Simulation summary

Within DFT (PBEsol), the band of the Si-O stretch of OH bonded to Si (mixed with the bend of OH bonded to Si; motion of the slab's own bonds; the lower in wavenumber of 2 such; 2 modes per cell) at the reacting site after the step O-Hf(C5H5)(OH)2* + H2O → O-Hf(OH)3* + CpH (earlier: HfCp(NMe2)3 binds at O-H and loses NMe2 as HNMe2, then H2O replaces the grafted group's NMe2 with OH, releasing HNMe2 (twice)) on alpha-cristobalite SiO2 (101) surface carrying 4.9 × 10¹⁴ single silanols/cm² (1.6 nm² cell) (remark: such values missed their lab check in r2SCAN+rVV10; the product may have lower forms) is found to have a harmonic wavenumber (intensity-weighted mean) of 894 cm-1.